{"compound": "K2Li2PtO4", "space_group": "C2/m, monoclinic", "system": "+1% [001] uniaxial strain", "method": "MACE-MPA-0 (machine-learned potential)", "lowest optical phonon frequency at Γ (imaginary shown as negative) [cm^-1]": 69.35}
{"compound": "ScSbS2F2", "space_group": "Pmn2_1, orthorhombic", "method": "HSE06+D3(BJ)", "compression modulus [GPa]": 27}
{"compound": "RuAl2", "space_group": "I4/mmm, tetragonal", "system": "-0.75% [110] uniaxial strain", "method": "DFT (PBEsol)", "remark": "without LO-TO splitting", "top zone-centre optical mode [cm^-1]": 450}
{"compound": "Ag2SeI4", "space_group": "I4/m, tetragonal", "method": "hybrid DFT (HSE06)", "theoretical minimum vertical band gap [eV]": 2.365}
{"compound": "Ta2VN3", "space_group": "Cm", "method": "PET-OMAD-S (machine-learned potential)", "atomic volume [A^3/atom]": 10.0}
{"compound": "BaCaAsF", "space_group": "P4/nmm", "method": "hybrid DFT (HSE06)", "unit-cell edge length a [Å]": 4.747, "lattice constant c [Å]": 9.590, "ρ_calc [g/cm3]": 4.169, "average nearest-neighbor distance [Å]": 2.805}
{"compound": "In2Ga5P4As3", "space_group": "Cm, monoclinic", "method": "PET-OMAD-S (machine-learned potential)", "GH [GPa]": 36.64, "E_VRH [GPa]": 93.04, "Poisson's ratio (Hill)": 0.270, "Vickers hardness HV from an empirical formula [GPa]": 5.532, "polycrystalline longitudinal elastic wave velocity vl [km s⁻¹]": 4.887, "shear sound speed (polycrystalline) [km s⁻¹]": 2.744}
{"compound": "Ba2AgAs", "space_group": "R-3m, rhombohedral", "method": "DFT-LDA", "compression modulus [GPa]": 27}
{"compound": "CdZr2Al", "space_group": "P4/mmm, tetragonal", "method": "PET-OMAD-S (machine-learned potential)", "enthalpy of formation [eV per atom]": -0.34}
{"compound": "ordered In0.5Al0.5P", "space_group": "P3m1, trigonal", "method": "PET-OMat-S+D3(BJ) (machine-learned potential)", "atomic volume [A^3/atom]": 22.8}
{"compound": "Cr3Si-type Ti3Pt", "system": "+1% (111) biaxial strain", "method": "DFT (PBEsol)", "density of electronic states g(E) within roughly 0.2 eV on either side of the Fermi level [states/eV per atom]": 1.225, "strain energy Es [meV atom⁻¹]": 2.035, "mean in-plane normal stress in the tension-positive convention [GPa]": 2.166}
{"compound": "LaYAuZn", "space_group": "P4mm, tetragonal", "method": "WC", "atomic volume [A^3/atom]": 23.7}
{"compound": "Mg2Pt3As", "space_group": "R-3m, rhombohedral", "method": "hybrid DFT (HSE06)", "lowest optical phonon frequency at Γ (imaginary shown as negative) [cm^-1]": -46.89}
{"compound": "Pb2Nb2O7", "space_group": "Cmc2_1, orthorhombic", "method": "DFT (r2SCAN)", "enthalpy of formation [eV per atom]": -2.37}
{"compound": "ZrCoNiZn", "space_group": "F-43m", "system": "+0.5% uniaxial strain along [111]", "method": "DFT (r2SCAN)", "lowest optical phonon frequency at Γ (imaginary shown as negative) [cm^-1]": 160.4}
{"compound": "ditungsten boride (W2B)", "space_group": "I4/mcm, tetragonal", "system": "+4.5% [100] uniaxial strain", "method": "WC", "density of electronic states g(E) within roughly 0.2 eV on either side of the Fermi level [states/eV per atom]": 0.582}